## substrate-free ZrO$_2$ film with a thickness of 8 cation layers, cut parallel to the (101) plane of the polar Pca21 crystal, polar axis [001], (1×2) surface cell of 74 Å² with 3 × (F⁻ adsorbed on the P+ surface, F substituted for O on the P− surface)
one-shot HSE06 on r2SCAN+rVV10 orbitals and geometries results
remark: not checked against measurements; includes the effect of the field from its faces' net charge; the bare film is only metastable
energy change from the bare film (per pair of charges put on the faces, taking up HF and giving off H2O, negative if favorable): -3.229 eV

## a free-standing (101) film of 8 cation layers cut from polar orthorhombic (Pca21) Hf0.5Zr0.5O2, polar axis c, Hf and Zr in alternate planes, with 3 HF taken up on each face per 37 Å² cell
LDA on r2SCAN+rVV10 geometries results
remark: not checked against measurements; includes the effect of the field from its faces' net charge; the bare film is only metastable; it may have no barrier to the lower form; only metastable
energy change from the bare film (per HF taken up, negative if favorable): -2.186 eV

## free-standing (001) slab of tetragonal (P42/nmc) HfO$_2$ with 6 cation layers, Miller indices referred to a 3.6 × 3.6 × 5.2 Å cell, 2 HCl adsorbed per 25 Å² surface cell on each side
r2SCAN+rVV10 results
remark: not checked against measurements; the bare film is only metastable
energy change from the bare film (per HCl taken up, negative if favorable): -1.527 eV